CuAl3P2Se2 (P-4m2) by LDA => Debye temperature from elastic wave velocities 387.2 K